First-principles data

formula	space group	system	functional	remark	result
rhombohedral GeSb₂Te₄	R3m	tungsten replacing antimony (W_Sb) (site 2 of 2), substitution level 1/8	HSE06	-	computed width of the largest electronic gap close to EF 0.332 eV; computed E_gap (HOMO-LUMO) 0.332 eV; net spin magnetisation per cell 3 μB; maximum site-projected spin moment 2.105 μB
RbKAgP	P21/m	neutral P vacancy, 32-atom cell	DD-RSH-CAM	-	maximum site-projected spin moment 0.024 μB
IrMnCrSi	-	thin film exposing the (110) face, about 8 Å thick, with niobium in place of the outermost chromium	PBEsol	doubtful	WF 4.54 eV
Ge11Si	R3	neutral Ge vacancy (site 4 of 7), 48-atom cell	HSE06	-	computed E_gap (HOMO-LUMO) 0.000 eV